1. a-InGaZnO₄ (low density, 5.24 g/cc), O vacancy (charge +1): HSE06 on r2SCAN geometries (remark: not checked against measurements; a learned potential made the glass; such forms are almost never the stable ones; some sites may ionize in a larger cell; some sites aren't minima in HSE06) average overall EPR linewidth (standard deviation) from In, Ga and H hyperfine interactions for 34 sites 195.1 mT, standard deviation σ of the entire electron paramagnetic resonance spectrum due to indium, gallium and hydrogen hyperfine splittings, smallest of 34 sites 42.2 mT, square root of the second central moment of the full In, Ga and H EPR hyperfine pattern, maximum over 34 sites 609.4 mT, 1σ dispersion across 34 sites of the root-mean-square width of the complete electron paramagnetic resonance spectrum from In, Ga and H hyperfine couplings 174.8 mT
2. NH₂/NH-terminated amorphous Si₃N₄ (4.3 NH₂/nm², 4.3 NH/nm²), reaction C3H7Cl2Si* + H2 → C3H8Cl2Si + H* at a full inhibitor layer of trichloro(propyl)silane (bound by Si(nPr)Cl3 + H* → SiC3H7Cl2* + HCl; 2.6 per nm²), lateral cell area: 1.16 nm²: ωB97M-V//r2SCAN+rVV10 (remark: r2SCAN+rVV10 missed its lab check on layers' densities and losses; a higher saddle may lie on the way; its edge-sharing tetrahedra may be unusually reactive; one patch of a glass that a learned potential made; the slab has a lower form) activation barrier relative to the adsorbed state 2.21 eV, transition-state energy relative to the separated reactants 2.13 eV
3. gas-phase reaction RuHF2 → RuF + HF: PBE0-D3(BJ) (remark: not checked against measurements; the saddle lies below the separated products) ΔH^‡(298 K), single step 142.5 kJ mol⁻¹, single-step entropy of activation, ΔS‡, at 298 K and 1 bar 5 J/(mol K)
4. free-standing HfO₂ slab (parent phase: tetragonal P42/nmc, orientation: (100), cation layers: 8), top and bottom surfaces each with 1 HF added per 37 Å², Miller indices of the 3.6 × 3.6 × 5.2 Å cell: r2SCAN+rVV10 (remark: not checked against measurements) E(parent bulk) − E(monoclinic P21/c bulk) 127.8 meV per cation
5. a-In₂O₃, In atom (bonded to 5 O; 3.91 Å from the defect) at an O vacancy (charge +2; the missing O was bonded to 3 In; nearest metals In at 2.4 Å, In at 2.6 Å, In at 2.8 Å, In at 3.8 Å and In at 3.9 Å): LAK on r2SCAN geometries (remark: such values missed their lab check, which had only other elements; a learned potential made the glass) quadrupole coupling constant C_Q of ¹¹⁵In 237 MHz
6. a-SiO₂ slab with 4.1 surface OH per nm², reaction [C6H4N3]* + Ru(tmm)(CO)3 → [C6H4N3]Ru(tmm)(CO)2* + CO (Ru(tmm)(CO)3 = tricarbonyl(trimethylenemethane)ruthenium) at a full inhibitor layer of benzotriazole (bound by benzotriazole + OH* → C6H4N3* + H2O; 2.1 per nm²), less one molecule per cell,, lateral cell area 1.45 nm², under 10 Pa of gas: transition-state theory on ωB97M-V//r2SCAN+rVV10 (remark: not checked against measurements; a lower path may exist; an unconfirmed saddle; one patch of a glass that a learned potential made; the reference layer relaxed to a lower form; the slab has a lower form; with estimated vibrations) common logarithm of the forward reaction rate coefficient (per second, from the adsorbed state) at 250 °C -6.1
7. one Pd atom on free-standing monolayer 1H-MoTe2 with one Mo vacancy, where it lands: r2SCAN+rVV10 (remark: this method missed its lab check) distance from the sheet's mid-plane 2.48 Å
8. atomic Ti adlayer on Al-terminated Al₃Ti(110), simulation cell of 1.4 nm² in the surface plane: rev-vdW-DF2 (remark: not checked against measurements; the surface itself rearranges; the program warned about an electronic state) integral formation energy per adsorbate at 17.1 nm⁻², Ti(s) reference 0.26 eV, integral formation energy per adsorbate at 17.9 nm⁻², Ti(s) reference 0.26 eV
9. tetragonal P42/nmc Hf₀.₅Zr₀.₅O₂ with Ca substituting 6.25% of the cation sites and charge-compensating vacancies on 3.12% of the O sites, epitaxially strained to the (111) plane of the polar phase at +2% biaxial strain, in its own lowest-energy orientation, single Hf₁₅Zr₁₅Ca₂O₆₂ SQS: r2SCAN+rVV10 (remark: the tetragonal cell is distorted, and is tetragonal only on average) ECN of O 3.4, mean bond length at O sites 2.151 Å
10. O interstitial in amorphous In-Ga-Zn-O (In:Ga:Zn = 1:3:2), at a site where it rests at charge 0 as a peroxide ion, with O bonded to Ga at 1.87 Å, Zn at 2.07 Å, and O bonded to In at 2.19 Å, In at 2.25 Å, Fermi level at the conduction band minimum, against ½O2: HSE06 (remark: a learned potential made the glass; not checked against measurements, and a related check on crystals missed; a single hole may be bound too weakly; one site in one model) formation energy in charge state -1 0.27 eV
11. Ni in place of one Si atom 0.3 Å below the Ni/Si-terminated NiSi(111) surface, axes b < a < c, Ni relaxes off the site: BEEF-vdW on rescaled rev-vdW-DF2 geometries (remark: the same calculation in rev-vdW-DF2 missed its lab check on pure metals) E_sub (Ni replacing Si, vs. solid Si and FM solid Ni) 0.74 eV, E_segr from a like site at 4.9 Å depth to this site (negative if exothermic) -0.53 eV
12. wurtzite GaN (P6₃mc), substitutional B impurity at the Ga site (BGa), charge +1, spin 1/2, about C3v symmetry, nucleus: B with 3 N at 1.53 Å, part of the defect, 2.75 Å from the atom with the most spin: HSE06 (remark: in a test radical the isotropic part was over 25% off the all-electron value) isotropic ¹¹B hyperfine coupling constant -0.30 MHz, ¹¹B anisotropic hyperfine constant b (A∥ = a + 2b) 0.67 MHz